Simulation summary

| Formula | Symmetry | Case | Functional | Remark | E_form [eV/atom] |
|---|---|---|---|---|---|
| In2GaAlAs4 | P3m1 | - | LDA | doubtful: it includes the strain energy of another functional's geometry | -0.26 |
| SnGe4Se5 | R3m | - | PBEsol | - | -0.28 |
| Ca2FeTl2O6 | Cmce | - | PBE+U | - | -1.96 |
| BiSbCl6 | - | two-dimensional crystal | PET-OMat-S (machine-learned potential) | - | -1.12 |
| Li3AlGa2S6 | - | two-dimensional crystal | PBE | doubtful: it includes the strain energy of another functional's geometry | -0.91 |
| Sr3Nb2TiO9 | P-3m1 | - | MACE-MPA-0 (machine-learned potential) | - | -3.05 |
| SnSi2C3 | I-4m2 | - | PET-OMat-S (machine-learned potential) | - | 0.17 |
| CsLaO2 | P4mm | - | MACE-MPA-0 (machine-learned potential) | doubtful: it relaxed to a cell whose proportions differ from the given one's by over 8% | -2.37 |